Simulation summary

IrAl (Pm-3m), interstitial helium diffusion, under 1 bar of He, as if the solution stayed dilute and no compound formed
functional: PBEsol + harmonic transition-state theory on rescaled r²SCAN geometries and vibrations
remark: not checked against measurements; the real crystal is probably full of vacancies, unlike this ideal one
log₁₀[Φ/(atoms m⁻¹ s⁻¹)] at 100 °C: -72.0
log₁₀[Φ/(atoms m⁻¹ s⁻¹)] at 400 °C: -32.4
log₁₀[Φ/(atoms m⁻¹ s⁻¹)] at 800 °C: -14.0

Ni₂Si (Pnma), interstitial sulfur diffusion, in the fastest direction, along [010], under 1 bar of S2, as if the solution stayed dilute and no compound formed
functional: r²SCAN + harmonic transition-state theory
remark: not checked against measurements; the small cell strains the interstitial, raising its energy; the small cell strains the saddle, raising its energy; an unconverged hop may be higher
log₁₀[Φ/(atoms m⁻¹ s⁻¹)] at 100 °C: -37.8
log₁₀[Φ/(atoms m⁻¹ s⁻¹)] at 400 °C: -13.5
log₁₀[Φ/(atoms m⁻¹ s⁻¹)] at 800 °C: -2.1